Computed values

Task: estimate the DFT (r2SCAN) result for HoAu4 in No. 87.
Answer: mass density 16.72 g/cm3, energy above the convex hull of competing phases -17 meV/atom and DOS at the Fermi level 0.29 per eV per atom

Task: estimate the derived from perturbation theory for the dielectric response (r²SCAN) result for LiTlTe2 in No. 122.
Answer: refractive index for light polarised along the slowest principal axis 3.03 and mean Born effective charge Z* of thallium 3.16 e

Task: estimate the DFT (r2SCAN) result for TaH in P3121.
Answer: minimum optical vibrational frequency 129 cm^-1, ω_max(Γ) without LO-TO splitting 1399 cm^-1 and hydrogen vibration frequency with the remaining atoms frozen 1271 cm^-1

Q: What does DFT (r2SCAN) give for HfTiOs2 in No. 123?
A: The mean atomic volume is 15.9 A^3/atom.